Computed values

| compound | symmetry | method | highest polar longitudinal frequency [cm-1] |
|---|---|---|---|
| LaAsP4 | P21/m, monoclinic | r2SCAN | 466 |
| Sr3Cu2Fe2O5S2 | I4/mmm, tetragonal | r2SCAN and PBEsol+U | 750 |
| magnesium indium telluride | I-4, tetragonal | r2SCAN and r2SCAN+rVV10 | 272 |
| ordered InSe0.75S0.25 | P63mc, hexagonal | r2SCAN and r2SCAN+rVV10 | 270 |
| GeSbP | Pm, monoclinic | r2SCAN and r2SCAN+rVV10 | 376 |
| Cu2CrSe4 | P-42m, tetragonal | r2SCAN and r2SCAN+rVV10 | 381 |
| LaIn3S6 | P21/m, monoclinic | r2SCAN | 333 |
| SrWON2 | P1, triclinic | r2SCAN | 1054 |
| beta-zinc pyrovanadate | C2/m, monoclinic | r2SCAN | 1010 |
| Mg3Al2N4 | C2/c, monoclinic | r2SCAN | 869 |
| VB2O4 | C2/c, monoclinic | r2SCAN+U and HSE06 | 1220 |
| WMo3Te2Se6 | P3m1, trigonal | r2SCAN and r2SCAN+rVV10 | 350 |
| C6H12MnN8O2 | C2/c, monoclinic | r2SCAN+rVV10 and HSE06 | 3381 |
| calcium borohydride | P42/m, tetragonal | r2SCAN | 2477 |
| In6IrO12 | R-3 | r2SCAN and HSE06 | 695 |
| barium nickel tantalate | P-3m1, trigonal | r2SCAN+U and HSE06 | 814 |